Simulation summary

## amorphous GeSiTe (atomic ratio Ge:Si:Te = 20:50:30)
r²SCAN results
remark: a learned potential made the glass
static dielectric constant: 17.6

## amorphous Ge–As–Sb–Te–Se (18 at.% Ge, 27 at.% As, 10 at.% Sb, 36.9 at.% Te and 8.1 at.% Se)
r²SCAN+D3 results
remark: a learned potential made the glass
ΔE_f: 0.0384 eV per atom

## amorphous zinc gallium silicon oxide (Ga/(Zn+Ga+Si) = 0.16, Si/(Zn+Ga+Si) = 0.07)
r²SCAN results
remark: a learned potential made the glass
static dielectric constant: 11.4

## amorphous InSnGeWOx (In:Sn:Ge:W = 38:35:15:12)
r²SCAN+rVV10 results
remark: a learned potential made the glass
mass per unit volume: 6.469 g/cc
Young's modulus: 101 GPa
⟨CN_cation⟩: 5.55
average bond distance: 2.044 Å
energy of formation: -1.84 eV per atom

## amorphous In–Sb–Te–Se (7 at.% In, 55 at.% Sb, 30 at.% Te and 8 at.% Se)
r²SCAN with HSE06's shift results
remark: a learned potential made the glass
refractive index at 1550 nm: 5.578

## amorphous Si74Y26 oxide
HSE06 results
remark: a learned potential made the glass
theoretical band gap E_g including band-tail states: 5.86 eV

## amorphous InZnGeOx (In:Zn:Ge = 53:40:7)
r²SCAN results
remark: a learned potential made the glass
static dielectric constant: 15.3

## amorphous Fe68Si18B14
r²SCAN results
remark: a learned potential made the glass
mass per unit volume: 6.799 g/cc
mean coordination: 12.1
average bond distance: 2.494 Å
energy of formation: -0.0683 eV per atom

## amorphous TiZrLaOx (Ti:Zr:La = 38:33:29)
r²SCAN results
remark: a learned potential made the glass
static dielectric constant: 23.9

## amorphous ZrNbHfOx (Zr:Nb:Hf = 38:33:29)
r²SCAN with HSE06's shift results
remark: a learned potential made the glass
theoretical E_g (Tauc): 4.36 eV
refractive index at 633 nm: 2.195

## amorphous Sb–Se (54 at.% Sb and 46 at.% Se)
r²SCAN with HSE06's shift results
remark: a learned potential made the glass; this method failed a lab check: Tauc gap, between like materials
theoretical E_g (Tauc): 0.622 eV

## amorphous Si-Ta-O-N (cation ratio Si:Ta = 79:21, N/(N+O) = 0.21)
r²SCAN results
remark: a learned potential made the glass
ΔE_f: -2.451 eV per atom

## amorphous Al-Zr-Hf-Y-O-N (cation ratio Al:Zr:Hf:Y = 47:26:22:5, N/(N+O) = 0.46)
r²SCAN with HSE06's shift results
remark: a learned potential made the glass
theoretical E_g (Tauc): 3.63 eV
refractive index at 633 nm: 2.234

## amorphous Ta76Sc24 oxide
r²SCAN results
remark: a learned potential made the glass
static dielectric constant: 21.5

## amorphous HfLuOx (Hf:Lu = 75:25)
r²SCAN with HSE06's shift results
remark: a learned potential made the glass
theoretical E_g (Tauc): 5.54 eV
refractive index at 633 nm: 2.055

## amorphous AlZrSiHfOx (Al:Zr:Si:Hf = 55:24:16:5)
r²SCAN with HSE06's shift results
remark: a learned potential made the glass
theoretical E_g (Tauc): 5.48 eV
refractive index at 633 nm: 1.805

## amorphous aluminum niobium oxide (Nb/(Al+Nb) = 0.06)
r²SCAN results
remark: a learned potential made the glass
static dielectric constant: 8.96

## amorphous Al-B-Si-O-N (cation ratio Al:B:Si = 45:39:16, N/(N+O) = 0.46)
r²SCAN with HSE06's shift results
remark: a learned potential made the glass
theoretical E_g (Tauc): 5.04 eV
refractive index at 633 nm: 1.790

## amorphous InZnSnZrOx (In:Zn:Sn:Zr = 43:30:14:13)
r²SCAN with HSE06's shift results
remark: a learned potential made the glass
refractive index at 633 nm: 2.100

## amorphous AlHfSiLaOx (Al:Hf:Si:La = 48:31:16:5)
r²SCAN+rVV10 results
remark: a learned potential made the glass
mass per unit volume: 5.433 g/cc
Young's modulus: 131 GPa
⟨CN_cation⟩: 5.20
average bond distance: 1.958 Å
energy of formation: -3.36 eV per atom

## amorphous La76Ba18Hf6 oxide
r²SCAN results
remark: a learned potential made the glass
static dielectric constant: 25.1

## amorphous HfAlSiOx (Hf:Al:Si = 46:32:22)
r²SCAN results
remark: a learned potential made the glass
static dielectric constant: 12.2

## amorphous SnGaOx (Sn:Ga = 64:36)
r²SCAN results
remark: a learned potential made the glass
static dielectric constant: 13.8

## amorphous SiMgOx (Si:Mg = 60:40)
r²SCAN results
remark: a learned potential made the glass
ΔE_f: -2.919 eV per atom